Computed values

initially bare InP(110), after adsorbing 8.2 H per nm², 1.47 nm² cell; r2SCAN+rVV10 (remark: from a provisional projection); mean ICOHP of the intact In–P back bonds before modification, for surface In bonded to 1 H of the added atoms: -4.89 eV; ICOHP_avg,after of retained In–P back bonds for surface In coordinated by 1 added H: -4.25 eV